Calculated properties

We ran r2SCAN+rVV10 on GaAl2BP4 (#160) (-2.4% (0001) biaxial strain) and found that its computed E_g (direct) is 1.409 eV. We ran DFT-HSE06 on TaNbCu3Ti3 (P4mm) and found that its density of states within about 0.2 eV of the Fermi energy is 0.733 states/eV per atom. We ran BEEF-vdW on TiO2-B and found that its ΔE vs. anatase is -9.88 meV/atom. When MgAuIn (#216) is calculated with DFT-PBEsol, the Θ_D (elastic) is 192.2 K. We ran DFT-r2SCAN on CdIn2SnO6 (#148) and found that its effective mass of electrons is 0.21 m0. We ran DFT-HSE06 on Sc2GeS (#194) and found that its computed band-gap energy is 0.00 eV. We ran r2SCAN+D3(BJ) on BeAuVO4 (#82) (lattice parameters set to BeAgVO4 values) (remark: without LO-TO splitting) and found that its maximum zone-center phonon frequency (no LO-TO splitting) is 884 cm-1. We ran rMS-RPBEl on ScHf3Zr2 (#189) and found that its formation energy from the elements is -0.01 eV per atom.